DFT results

AlIn3P3Sb (Pm, monoclinic) (-1.2% uniaxial strain along [100]) was studied in DFT (r2SCAN), where its softest optical mode frequency at q = 0 (negative if unstable) equals 48.79 cm^-1.